{"formula": "trigonal Ga₂AlN₃", "sg": "P3m1", "case": "point defect C_N (next to 4 Ga), under +4.5% of biaxial strain in the (0001) plane ({111} on the underlying cubic axes), 1 in 12", "xc": "MACE-MPA-0 (machine-learned potential)", "substitutional energy [eV]": 2.45}
{"formula": "thortveitite-type Mg₂As₂O₇(110)", "case": "10.3 Å film", "xc": "HSE06 hybrid DFT", "IP [eV]": 8.97}